Computed values

compound; symmetry; functional; remark; enthalpy of formation [eV per atom]
WNbSe4; Cm, #8; optB88-vdW; doubtful: it includes the strain energy of another functional's geometry; -0.6